We ran LDA on CaHgO2 (C2/m) and found that its modulus of rigidity (Hill average) is 17.36 GPa, its VRH-averaged elastic modulus E is 48.68 GPa, its ν_VRH is 0.402, its polycrystalline P-wave velocity is 3.931 km s⁻¹, its isotropic aggregate VS is 1.591 km s⁻¹ and its elastic Debye temperature θD is 210.7 K.
We ran PET-OMAD-S (machine-learned potential) on BaZrP2 (R-3m) and found that its modulus of rigidity (Hill average) is 42.17 GPa, its VRH-averaged elastic modulus E is 106.5 GPa, its elastic tensor component C11 is 121.0 GPa, its elastic tensor component C12 is 38.49 GPa, its elastic tensor component C13 is 54.85 GPa and its elastic tensor component C33 is 138.2 GPa.